[r2SCAN+rVV10] In4Al3P6Sb (No. 8) (remark: doubtful: it includes the strain energy of another functional's geometry): ΔH_f = -0.44 eV per atom
[PBEsol] Ba3Y4O9 (No. 148), constrained to the Ba3In4O9 lattice (remark: without LO-TO splitting): maximum zone-center phonon frequency (no LO-TO splitting) = 767 cm⁻¹
[PBEsol] RbPBr6 (No. 12) (remark: without LO-TO splitting): maximum zone-center phonon frequency (no LO-TO splitting) = 352 cm⁻¹
[PBEsol] half-Heusler titanium cobalt antimonide, +2.4% biaxial (001) strain at constant perpendicular cell length: avg. NN distance r_NN = 2.559 Å, shortest Ti–neighbor distance in the first coordination shell = 2.559 Å, longest Ti bond length in the first coordination shell = 2.559 Å
[LDA (VWN)] epsilon-Cu3Sn (Pmmn): DOS within ~0.2 eV of E_F = 0.266 states/eV per atom
[PET-MAD-S 1.6 (machine-learned potential)] BaSr3Ni4Si4 (No. 107), under 1 GPa pressure (remark: without LO-TO splitting): maximum zone-center phonon frequency (no LO-TO splitting) = 350 cm⁻¹
[r²SCAN] RbMgSbBr6 (P312) (remark: doubtful): hole conductivity effective mass (directional harmonic mean) = 7.727 m0
[HSE06] AlB3P2Sb2 (Cmm2) (remark: doubtful): theoretical bandgap energy = 0.35 eV
[PBEsol] AgZn2AlS4 (I-42m): hole conductivity effective mass (directional harmonic mean) = 0.532 m0, Voigt–Reuss–Hill shear modulus = 28.06 GPa, polycrystalline Young's modulus (Hill) = 75.08 GPa, stiffness matrix element C11 = 100.4 GPa, stiffness matrix element C12 = 65.21 GPa
[DD-RSH-CAM] RbTlO2 (No. 160): theoretical minimum vertical band gap = 2.922 eV
[HSE06] HfZrZn (No. 194): bulk modulus K = 103 GPa
[PBEsol] ScPt (No. 63): DOS within ~0.2 eV of E_F = 0.731 states/eV per atom, ⟨v_F⟩ = 3.962 10⁵ m/s, ħω_p (directional average) = 4.888 eV, direction-averaged ρλ = 10.40 10⁻¹⁶ Ω m²